Computed values

r2SCAN run on HfCo6Al5 [Cmmm] finished: DOS at EF = 0.24 per eV per atom
r2SCAN run on MnPd8Al2 [C2/m] finished: DOS at EF = 0.38 per eV per atom
r2SCAN run on VAl28 [I-43m] finished: DOS at EF = 0.44 per eV per atom
r2SCAN+U run on Cu3Ni2RhO6 [C2/m] finished: DOS at EF = 0.40 per eV per atom
r2SCAN run on CaMg2Au4Zn [R-3m] finished: DOS at EF = 0.29 per eV per atom
r2SCAN run on Au3In2Ga [Cmcm] finished: DOS at EF = 0.33 per eV per atom
r2SCAN run on Th [Im-3m] finished: DOS at EF = 1.40 per eV per atom
r2SCAN run on Mg3Ag13 [P4mm] finished: DOS at EF = 0.25 per eV per atom
r2SCAN run on Li2TiTaIr2Ga2 [P-4m2] finished: DOS at EF = 0.81 per eV per atom
r2SCAN run on La3CuAl [C2/m] finished: DOS at EF = 0.85 per eV per atom
r2SCAN run on Ta3PtN [Cmcm] finished: DOS at EF = 0.55 per eV per atom
r2SCAN run on YCr6S8 [R-3] finished: DOS at EF = 0.17 per eV per atom